Simulation summary

When a neutral V_{Ag} center (site 2 of 2) in tetragonal Pd5Ag4Zn (P4/mmm) (supercell size: 40 atoms, reference: pure elements) is calculated with SevenNet-l3i5 (machine-learned potential), the E_f is 1.37 eV.
We ran DFT-HSE06 on a neutral N interstitial in ZrTiCSe (P-6m2) (32-atom cell, from the pure elements) (remark: doubtful: it includes the strain energy of another functional's geometry) and found that its E_f is 1.66 eV.